triclinic ScAs₂I₉ [P1] was studied in r2SCAN+rVV10, where its elastic shear modulus equals 10 GPa and its Young's modulus E equals 24 GPa. the (001) tetragonal BeZr₂SiTe₂ surface [P4̄m2] was studied in r2SCAN meta-GGA, where its work function equals 4.70 eV. triclinic InMo₃O₆ [P1] was studied in r2SCAN meta-GGA, where its largest atom-resolved magnetic moment equals 0.50 μB, its magnetization equals 0.00 T and its energy of the lowest non-ferromagnetic order relative to the ferromagnetic state equals -1.9 meV per magnetic atom. Within r2SCAN meta-GGA, Pt [Pm-3n] is found to have a net magnetic moment μ of 0.00 Bohr magnetons per atom. LiIn5Se4S4 [F-43m] was studied in r2SCANh, where its calculated energy band gap equals 0.98 eV. The (110) surface of NaSr4O4F [I4/m] was studied in DFT (PBEsol), where its surface energy σ equals 0.66 J m⁻². monoclinic RhGeRuTe₃ [P2₁] was studied in r2SCAN+rVV10, where its enthalpy of formation equals -0.30 eV per atom. Within the study of doping limits (r2SCAN, against HSE06's band edges), tetragonal Ca₂OTe [P4/nmm] is found to have a p-type Fermi-level pinning energy above the valence-band maximum of -0.11 eV and an n-type dopability limit below the conduction-band minimum (CBM) of -0.86 eV. triclinic Cu₁₂Hg₅InSn₅BSe₁₈S₆ [P1] was studied in r2SCANh, where its density equals 6.15 g cm⁻³ and its signed distance to the hull of all other phases (positive above) equals 41 meV/atom. Within r2SCAN meta-GGA, trigonal Zr₁₂As₁₃ [P3̄m1] is found to have a Wulff-shape surface energy Σγ_hkl A_hkl/ΣA_hkl of 0.61 J m⁻², an area fraction of the dominant facet family in the Wulff shape of 64 %, an equilibrium crystal shape (ECS) flatness of 3.31, an elongation of the equilibrium crystal habit of 1, an equilibrium morphology sphericity of 0.70 and an E_form (5 nm NP) of -1.114 eV per atom. Within r2SCAN+rVV10, triclinic Ti₂W₈Se₁₃S₁₆ [P1̄] is found to have an enthalpy of formation of -0.72 eV per atom. BiO2 [Pbcn] was studied in r2SCAN meta-GGA, where its density equals 9.15 g cm⁻³, its signed distance to the hull of all other phases (positive above) equals 0 meV/atom and its E_coh equals 3.75 eV per atom. monoclinic CsCuSnS₃ [P2₁/m] was studied in r2SCAN+rVV10, where its density equals 4.10 g cm⁻³, its signed distance to the hull of all other phases (positive above) equals 78 meV/atom and its E_coh equals 3.64 eV per atom. Within r2SCANh, monoclinic Sn₂SiO₄ [Cc] is found to have a net magnetic moment μ of 0.00 Bohr magnetons per atom. Within HSE06, as a correction to r2SCAN, the (0001) trigonal CsLa₂PaO₆ surface [P3̄m1] is found to have a HSE06 ionisation potential (IP) for the lowest-energy facet of 3.03 eV and an electron affinity (EA) from the HSE06 hybrid functional of -1.54 eV. Within r2SCAN+rVV10, orthorhombic Cs₄NbAlAs₄ [I222] is found to have a density of 4.36 g cm⁻³, a signed distance to the hull of all other phases (positive above) of -12 meV/atom and an E_coh of 3.31 eV per atom. Within HSE06 hybrid DFT, rhombohedral K₃SbSe₃S [R3c] is found to have a calculated lowest direct bandgap of 2.57 eV. cubic Co₈Zn₃Ge₅ [Pm3̄m] was studied in r2SCAN meta-GGA, where its elastic shear modulus equals 75 GPa and its Young's modulus E equals 199 GPa. orthorhombic NiSn₃ [Cmce] was studied in r2SCAN meta-GGA, where its enthalpy of formation equals -0.02 eV per atom. A neutral Vac_Ca center in monoclinic NaCa₁₂Sn₄SbTe₁₈ [Cm] (calcium-rich environment) was studied in r2SCAN meta-GGA, where its E_form equals 3.84 eV. hexagonal Mg₃Cd₄S₇ [P6₃] was studied in r2SCAN meta-GGA, where its net magnetic moment μ equals 0.00 Bohr magnetons per atom. Within HSE06, as a correction to r2SCAN+rVV10, the (100) monoclinic GeAs₂O₇ surface [C2] is found to have a HSE06 depth of the valence band maximum below the vacuum level of 11.28 eV and an electron affinity (EA) from the HSE06 hybrid functional of 6.72 eV. CrCoB8 [P2/m] was studied in r2SCAN meta-GGA, where its density equals 4.51 g cm⁻³, its signed distance to the hull of all other phases (positive above) equals 33 meV/atom, its E_coh equals 5.93 eV per atom and its total density of states (TDOS) at E_F equals 0.14 per eV per atom. tetragonal SrCa₄Ni₅B₅N₅ [P4/n] was studied in r2SCAN+rVV10, where its net magnetic moment μ equals 0.00 Bohr magnetons per atom. Within r2SCAN meta-GGA, tetragonal NdThGeTaO₈ [I4̄] (remark: 4f moments left out) is found to have a net magnetic moment μ of 0.00 Bohr magnetons per atom. CeThO4 [Cmmm] was studied in HSE06 hybrid DFT, where its enthalpy of formation equals -3.57 eV per atom. rhombohedral Li₃GeSe₃ [R3̄] was studied in HSE06 hybrid DFT, where its calculated lowest direct bandgap equals 2.60 eV and its calculated fundamental gap including spin–orbit effects equals 2.57 eV. Within r2SCAN+rVV10, tetragonal BaSc₄Nb₂Te₄ [P4/mmm] is found to have a calculated energy band gap of 0.00 eV. orthorhombic BaLuAgSe₃ [Cmcm] was studied in r2SCAN meta-GGA, where its enthalpy of formation equals -1.74 eV per atom. Within r2SCAN meta-GGA, tetragonal Al₂SeO₆ [P4₂/mnm] is found to have a cell volume per atom of 8.9 Å³/atom. Within r2SCAN meta-GGA, rhombohedral TiPt₆Sb [R3̄m] is found to have a density of 17.50 g cm⁻³, an E_coh of 5.68 eV per atom and a total density of states (TDOS) at E_F of 0.597 per eV per atom. tetragonal V₄Ni₁₂Cu₃Zn [P4mm] was studied in r2SCAN meta-GGA, where its enthalpy of formation equals -0.18 eV per atom.